DFT results

| Compound | Symmetry | Functional | Remark | Electron band mass [mₑ] |
|---|---|---|---|---|
| C₄H₇N₃Se₂ | P2₁/c | r²SCAN+rVV10 | doubtful: the cells may differ in a second way, such as a distortion that only some of them made, so their differences needn't come from the stated change | 0.54 |